Calculated properties

Q: What does r²SCAN give for a (110)-oriented surface of orthorhombic Y3Pd5 intermetallic (Cmcm) (a half-occupied layer of Pd termination above Y)?
A: The isotropic surface stress f (tensile positive) is 0.9 N/m.